compound, space group, case, theory, remark, result
one adsorbed Cr atom on an Rh(100) substrate, -, -, transition-state theory on PBEsol with r²SCAN+rVV10's prefactor, the same calculation in r2SCAN+rVV10 missed its lab check on barriers; functionals disagree on its spin, rate per path of hopping in the easiest direction (25 °C) 0.44 s⁻¹; rate per path of hopping in the easiest direction (100 °C) 170 s⁻¹; rate per path of hopping in the easiest direction (250 °C) 160000 s⁻¹; rate per path of hopping in the easiest direction (400 °C) 7e+06 s⁻¹
HfZrO4 (hafnium zirconate), Pc, "Cr substitutional on Hf, polar orthorhombic phase, Hf and Zr in alternate (001) planes, charge -2, spin 2, about C1 symmetry, nucleus: O with 2 Zr at 2.06 to 2.18 Å and 1 Hf at 2.11 Å, 2.5 Å from the atom with the most spin", DD-PBE0 on HSE06 geometries, -, isotropic ¹⁷O hyperfine coupling a -7.50 MHz; axial ¹⁷O hyperfine coupling b (A∥ = a + 2b) -1.08 MHz; net spin on the atom (in its Voronoi cell) 0.038 electrons